First-principles data

DFT-PBEsol gives the band of the Mo-S stretch of SH bonded to Mo (mixed with the Mo-Cl stretch of Cl bonded to Mo; one mode per cell) at the reacting site after the step O-MoCl4* + H2S → O-MoCl3(SH)* + HCl (earlier: MoCl5 binds at O-H and loses Cl as HCl) on α-cristobalite SiO2(101) surface with 4.9 single silanol groups per nm² (cell area 1.6 nm²) (remark: the product may have lower forms) a mean length of the stretching bonds of 2.270 Å.